Simulation summary

Within DFT-PBEsol, Ag$_3$Li [Fm$\bar{3}$m, cubic] (remark: doubtful: the cell and its end members may not have kept one structure) is found to have an energy of mixing from Li and Ag in the Im-3m structure of -132.6 meV/atom.

CsCl-type AgLi [Pm$\bar{3}$m, cubic] was studied in DFT-PBEsol (remark: doubtful: the cell and its end members may not have kept one structure), where its energy of mixing from Li and Ag in the Im-3m structure equals -198.1 meV/atom.

Within DFT-PBEsol, AgLi$_3$ [Fm$\bar{3}$m, cubic] (remark: doubtful: the cell and its end members may not have kept one structure) is found to have an energy of mixing from Li and Ag in the Im-3m structure of -132.4 meV/atom.